| crystal | system | method | remark | shortest bond from adsorbate Mo to surface Pd [Å] | shortest bond from adsorbate O to surface Pd [Å] | shortest bond from adsorbate C to surface Pd [Å] | largest change in Mo-C bond length on adsorption [Å] | largest change in C-O bond length on adsorption [Å] |
|---|---|---|---|---|---|---|---|---|
| Mo(CO)6 adsorbed on bare Pd(111) | coverage 0.95 per nm², intact | r2SCAN+rVV10 | at best metastable, as a reacted form is lower in r2SCAN+rVV10 | 2.83 | 2.34 | 1.96 | 0.321 | 0.064 |